a free-standing (101) slab of polar orthorhombic (Pca21) ZrO2 with 8 cation layers (polar axis c, with 2 × (F⁻ added on the positive face and O replaced by F on the negative face) per 37 Å² cell) was studied in r2SCAN+rVV10 (remark: not checked against measurements; the k-mesh can miss a band edge), where its electron affinity E_vac − E_C (bulk E_C, surface with positive bound polarization charge) equals 3.28 eV and its χ (bulk CBM, P⁻ surface) equals 1.51 eV. Within r2SCAN+rVV10 with spin–orbit coupling, an in-plane V_Se–V_Se divacancy in free-standing monolayer 1T-SnSe2 (remark: depends on the cell's size; such values missed their lab check) is found to have an ε(+1/0) − E_v of 0.72 eV, an E_c − ε(+1/0) of 0.36 eV and a charge-state transition energy E(+1/0) on the absolute vacuum scale of -5.58 eV. a freestanding Ga2O3 membrane with (100) faces and 6 cation layers, taken from the β polymorph (C2/m) (indexed on a 12.2 × 3.0 × 5.8 Å cell, 2×1 cell, with 1 × (O replaced by 2 Cl) on each face per 35 Å² cell) was studied in r2SCAN+rVV10 (remark: not checked against measurements; the k-mesh can miss a band edge), where its ionisation energy (mean of both faces) equals 8.39 eV, its E_ea averaged over the two sides equals 6.08 eV and its calculated band gap (counting any surface states) equals 2.31 eV. B(OH)2⁺ formation from an isolated B2(OH)4 molecule (e⁻ + B2(OH)4 → B(OH)2 + B(OH)2⁺ + 2e⁻) (parent molecule: tetrahydroxydiboron) was studied in PBE0-D3(BJ)//ωB97X-D3(BJ) (remark: not checked against measurements), where its 0 K thermochemical limit for the reaction equals 11.06 eV. Within LAK on r2SCAN geometries, an O atom (bonded to 4 In; 3.95 Å from the defect) at an O vacancy (charge +2; the missing O was bonded to 1 In, 1 Ga and 2 Zn; nearest metals Zn at 1.9 Å, Ga at 2.0 Å, In at 2.0 Å, Zn at 2.7 Å and Zn at 3.7 Å) in amorphous In-Ga-Zn oxide (In:Ga:Zn = 2:1:1) (remark: such values missed their lab check; a learned potential made the glass; includes a lasting rearrangement of the glass) is found to have a nuclear quadrupole coupling constant C_Q of ¹⁷O of 2.57 MHz. MoB [I41/amd] (r2SCAN structure) was studied in LAK, where its mean Fermi velocity v_F equals 6.64 ×10⁵ m/s. SiH2OC(CH3)(CHC(CH3)(O)) adsorbed at the Ni/Si-terminated (111) face of NiSi was studied in r2SCAN+rVV10//rev-vdW-DF2 (remark: the same calculation in rev-vdW-DF2 missed its lab check), where its ΔE_form (ref. CH4(g), H2O(g), SiH4(g), H2(g)) equals 2.70 eV. Within CCSD(T)//ωB97X-D3(BJ), the gas-phase dissociative electron attachment e⁻ + CNMe → CN + CH3⁻ (parent molecule: methyl isocyanide) (remark: not checked against measurements) is found to have a 0 K thermochemical limit for the reaction of 4.11 eV. Within ωB97M-V/SMD//B3LYP-D4, the reaction intermediate for Si–O bond cleavage by OH⁻ in the SiO2 cluster model Si(OH)3-OSiH3 in aqueous solution (no further explicit waters, etchant at 1 mol/L, associative path; at this point: adduct) is found to have a Si–O(leaving group) Wiberg bond index of 0.52, an IAO charge on the central Si atom of 1.86 e and an IAO partial charge of the leaving oxygen atom of -1.05 e. Within scalar-relativistic ωB97M-V, the palladium–lanthanum neutral-atom pair in isolation (lowest electronic state found, relative to the separate atoms) (remark: not checked against measurements) is found to have an interaction potential at an internuclear distance of 0.8 Å of 689.3 eV, an interaction potential at an internuclear distance of 0.9 Å of 428.1 eV, an interaction potential at an internuclear distance of 1 Å of 262.7 eV, an interaction potential at an internuclear distance of 1.1 Å of 160.7 eV, an interaction potential at an internuclear distance of 1.2 Å of 98.53 eV and an interaction potential at an internuclear distance of 1.3 Å of 60.44 eV. the elementary step cyclo[CH2CH2CH2CH2CH2]* → cyclo[CH2CH2CH2CH2CH]* + H* over Si-terminated IrSi(011) (lattice parameters b < a < c) was studied in rev-vdW-DF2 (remark: not checked against measurements), where its energy change of the surface reaction, each species adsorbed on its own equals -0.46 eV. Within LAK on r2SCAN geometries, a Ga atom (bonded to 5 O; to 4 O without the defect; 2.84 Å from the defect) at an O vacancy (charge +2; the missing O was bonded to 1 In, 1 Ga and 1 Zn; nearest metals In at 2.2 Å, Zn at 2.2 Å, Ga at 2.8 Å, Zn at 3.1 Å and In at 3.5 Å) in amorphous InGaZnO4 of low density (5.24 g/cm³) (remark: such values missed their lab check; a learned potential made the glass; includes a lasting rearrangement of the glass) is found to have a nuclear quadrupole coupling constant C_Q of ⁷¹Ga of -20.7 MHz. Within r2SCAN+rVV10, one HCl molecule in carbon-bridged OSG (SiCOH) with bridging CH2:O = 1:3 (model Si32C16O48H32) (at one cell's bottleneck, centred 1.45 Å from the nearest atom of the undisturbed glass, closest contact H to O 1.93 Å, at the transition state) (remark: the glass is a bond-switching model; what the saddle joins is unconfirmed; a lower path may be missing; the top is approximate, as no saddle converged) is found to have a net AIM charge on the molecule of 0.00 e, an intramolecular bond distance of 1.295 Å, a maximum host-atom displacement of 1.14 Å and a strain energy stored in the glass of 0.41 eV. The reaction Si-O + HF → Si-F + H-O of one molecule with one Si-O bond in densified amorphous SiO2 (at one 1.62 Å bond picked as typical, with the attacked Si bonded to 4 O, and the leaving O to 2 Si at an angle of 139° to the bond) was studied in r2SCAN+rVV10 (remark: not checked against measurements; the glass is a bond-switching model), where its reactant complex energy with respect to the isolated molecule and the empty glass equals -0.08 eV. the gas-phase dissociation InMe2(OH)⁺ → InMe(OH) + CH3⁺ was studied in ωB97M-V//ωB97X-D3(BJ) (remark: not checked against measurements), where its reaction energy for dissociation at 0 K equals 3.74 eV. an isolated HfO2(110) slab of 5 cation layers cleaved from the bulk polar orthorhombic Pmn21 phase (indexed on a 3.4 × 5.1 × 3.8 Å cell, with 1 HF taken up on each face per 47 Å² cell) was studied in r2SCAN+rVV10 (remark: not checked against measurements), where its interlayer spacing between cation layers 1 and 2 (numbered from the surface, averaged over both faces) equals 2.817 Å and its interlayer spacing between cation layers 2 and 3 (numbered from the surface, averaged over both faces) equals 2.847 Å.